| compound | case | functional | remark | result |
|---|---|---|---|---|
| InGaZnO₄ in the amorphous state | In atom (with a share of the trapped electrons; neighbours O at 2.14, 2.17, 2.18 and 2.23 Å; nearest metal In at 2.70 Å; 1.75 Å from the defect) at an O vacancy (charge 0; the missing O was bonded to 2 In and 1 Zn; nearest metals In at 1.8 Å, In at 1.8 Å, Zn at 2.9 Å, Zn at 3.4 Å and Ga at 3.6 Å) | LAK ΔSCF on r2SCAN geometries | not checked against measurements; a learned potential made the glass | indium 3d core-level binding energy minus its mean value in the film without defects -0.74 eV |
| a-In-Ga-O (cation ratio In:Ga = 1:1) | In atom (neighbours O at 2.07, 2.12, 2.16, 2.22, 2.42 and 2.48 Å; nearest metal Ga at 3.01 Å; 2.65 Å from the defect) at an O vacancy (charge +2; the missing O was bonded to 2 In and 1 Ga; nearest metals Ga at 2.5 Å, In at 2.5 Å, In at 2.6 Å, Ga at 2.7 Å and In at 3.4 Å) | r2SCAN ΔSCF | not checked against measurements; a learned potential made the glass; without the cell's charged background, about 0.2 eV higher per unit of positive charge | indium 3d core-level binding energy minus its mean value in the film without defects 0.42 eV |
| non-crystalline In–Ga–Zn oxide with [In]:[Ga]:[Zn] = 4:2:3 | metal atom (of those within 4 Å) whose 1s level changes most at interstitial H (charge +1) | LAK ΔSCF on r2SCAN geometries | not checked against measurements; a learned potential made the glass; without the cell's charged background, about 0.2 eV higher per unit of positive charge; some sites aren't minima in HSE06; some sites include a lasting rearrangement of the glass | average In 3d binding energy shift for 9 sites occupied by In, with respect to the In average in the defect-free film 0.14 eV; In 3d binding energy minus its mean value in the defect-free film (minimum over 9 In sites) -0.43 eV; In 3d core-level binding energy shift relative to the In average in the defect-free film (maximum over 9 sites where the atom is In) 0.39 eV; mean shift in In 3d core-electron binding energy (ΔCEBE) across the 5 sites whose first coordination shell is 5 O, measured from the In average in the defect-free film 0.14 eV; mean shift in In 3d core-electron binding energy (ΔCEBE) across the 3 sites whose first coordination shell is 6 O, measured from the In average in the defect-free film 0.06 eV |
| amorphous In-Ga-Zn oxide (In:Ga:Zn = 5:1:6) | In atom (with a share of the trapped electrons; neighbours O at 2.11, 2.13, 2.16 and 2.65 Å; nearest metal In at 2.78 Å; 4.52 Å from the defect) at interstitial H (charge -1; as a hydroxyl; nearest metals Zn at 2.4 Å, In at 2.6 Å, In at 2.8 Å, In at 2.9 Å and In at 3.1 Å) | r2SCAN ΔSCF | not checked against measurements; a learned potential made the glass; metals trap two of the electrons, and in HSE06 such forms are almost never as stable as charge +1; includes a lasting rearrangement of the glass; without the cell's charged background, about 0.2 eV higher per unit of positive charge | indium 3d core-level binding energy minus its mean value in the film without defects -0.20 eV |
| a-In-Ga-O (cation ratio In:Ga = 2:1) | In atom (with a share of the trapped electrons; neighbours O at 2.17, 2.19, 2.22 and 2.29 Å; nearest metal In at 2.97 Å; 3.59 Å from the defect) at interstitial H (charge -1; as a hydroxyl; nearest metals In at 2.4 Å, In at 2.6 Å, In at 2.7 Å, In at 2.8 Å and Ga at 3.1 Å) | LAK ΔSCF on r2SCAN geometries | not checked against measurements; a learned potential made the glass; metals trap two of the electrons, and in HSE06 such forms are almost never as stable as charge +1; without the cell's charged background, about 0.2 eV higher per unit of positive charge | indium 3d core-level binding energy minus its mean value in the film without defects -0.35 eV |
| non-crystalline In–Ga–Zn oxide with [In]:[Ga]:[Zn] = 2:1:1 | In atom (with a share of the trapped electrons; neighbours O at 2.03, 2.10 and 2.16 Å; nearest metal Zn at 2.67 Å; 1.83 Å from the defect) at an O vacancy (charge 0; the missing O was bonded to 3 In and 1 Zn; nearest metals Zn at 1.7 Å, In at 1.8 Å, In at 2.2 Å, In at 2.6 Å and Zn at 3.5 Å) | r2SCAN ΔSCF | not checked against measurements; a learned potential made the glass | indium 3d core-level binding energy minus its mean value in the film without defects -0.36 eV |
| non-crystalline In–Ga–Zn oxide with [In]:[Ga]:[Zn] = 1:4:1 | In atom (with a share of the trapped electrons; neighbours O at 2.13, 2.17, 2.20 and 2.63 Å; nearest metal In at 2.92 Å; 4.36 Å from the defect) at interstitial H (charge -1; as a hydroxyl; nearest metals Ga at 2.4 Å, Zn at 2.6 Å, In at 2.8 Å, In at 2.9 Å and Ga at 3.2 Å) | HSE06 ΔSCF on r2SCAN geometries | not checked against measurements; a learned potential made the glass; metals trap two of the electrons, and in HSE06 such forms are almost never as stable as charge +1; without the cell's charged background, about 0.2 eV higher per unit of positive charge | indium 3d core-level binding energy minus its mean value in the film without defects -0.77 eV |
| non-crystalline In–Ga–Zn oxide with [In]:[Ga]:[Zn] = 3:2:1 | metal with a share of the trapped electrons at an O vacancy (charge 0) | r2SCAN ΔSCF | not checked against measurements; a learned potential made the glass; some sites may ionize in a larger cell; some sites aren't minima in HSE06 | average In 3d binding energy shift for 9 sites occupied by In, with respect to the In average in the defect-free film -0.44 eV; In 3d binding energy minus its mean value in the defect-free film (minimum over 9 In sites) -1.03 eV; In 3d core-level binding energy shift relative to the In average in the defect-free film (maximum over 9 sites where the atom is In) 0.22 eV; 1-standard-deviation spread of the In 3d XPS chemical shift over the 9 sites at which that atom is indium 0.35 eV |
| In₂O₃ in the amorphous state | In atom (with a share of the trapped electrons; neighbours O at 2.15, 2.23, 2.24, 2.36 and 2.36 Å; nearest metal In at 2.85 Å; 3.03 Å from the defect) at interstitial H (charge -1; as a hydroxyl; nearest metals In at 2.2 Å, In at 2.4 Å, In at 2.5 Å, In at 3.0 Å and In at 3.4 Å) | LAK ΔSCF on r2SCAN geometries | not checked against measurements; a learned potential made the glass; it may ionize in a larger cell; metals trap two of the electrons, and in HSE06 such forms are almost never as stable as charge +1; without the cell's charged background, about 0.2 eV higher per unit of positive charge | indium 3d core-level binding energy minus its mean value in the film without defects -0.15 eV |
| non-crystalline In–Ga–Zn oxide with [In]:[Ga]:[Zn] = 4:1:1 | metal atom (of those within 4 Å) whose 1s level changes most at interstitial H (charge +1) | LAK ΔSCF on r2SCAN geometries | not checked against measurements; a learned potential made the glass; without the cell's charged background, about 0.2 eV higher per unit of positive charge; some sites aren't minima in HSE06; some sites include a lasting rearrangement of the glass | average In 3d binding energy shift for 13 sites occupied by In, with respect to the In average in the defect-free film 0.15 eV; In 3d binding energy minus its mean value in the defect-free film (minimum over 13 In sites) -0.39 eV; In 3d core-level binding energy shift relative to the In average in the defect-free film (maximum over 13 sites where the atom is In) 0.58 eV; mean shift in In 3d core-electron binding energy (ΔCEBE) across the 6 sites whose first coordination shell is 5 O, measured from the In average in the defect-free film 0.14 eV; mean shift in In 3d core-electron binding energy (ΔCEBE) across the 7 sites whose first coordination shell is 6 O, measured from the In average in the defect-free film 0.16 eV |
| non-crystalline In–Ga–Zn oxide with [In]:[Ga]:[Zn] = 2:2:1 | In atom (with a share of the trapped electrons; neighbours O at 2.10, 2.33, 2.44 and 2.46 Å; nearest metal Zn at 2.66 Å; 3.22 Å from the defect) at interstitial H (charge -1; as a hydroxyl; nearest metals In at 2.5 Å, Zn at 2.5 Å, In at 2.9 Å, Zn at 3.0 Å and In at 3.2 Å) | LAK ΔSCF on r2SCAN geometries | not checked against measurements; a learned potential made the glass; metals trap two of the electrons, and in HSE06 such forms are almost never as stable as charge +1; includes a lasting rearrangement of the glass; without the cell's charged background, about 0.2 eV higher per unit of positive charge | indium 3d core-level binding energy minus its mean value in the film without defects -0.45 eV |
| non-crystalline In–Ga–Zn oxide with [In]:[Ga]:[Zn] = 1:2:1 | In atom (with a share of the trapped electrons; neighbours O at 2.15, 2.17 and 2.18 Å; H at 2.43 Å; nearest metal Ga at 2.68 Å; 1.63 Å from the defect) at an O vacancy holding one H (charge -1; as H on metal; the missing O was bonded to 1 In and 2 Ga; nearest metals In at 1.6 Å, Ga at 1.7 Å, Ga at 2.0 Å, Zn at 3.4 Å and In at 3.8 Å) | LAK ΔSCF on r2SCAN geometries | not checked against measurements; a learned potential made the glass; metals trap two of the electrons, and in HSE06 such forms are almost never as stable as charge +1; without the cell's charged background, about 0.2 eV higher per unit of positive charge | indium 3d core-level binding energy minus its mean value in the film without defects -0.43 eV |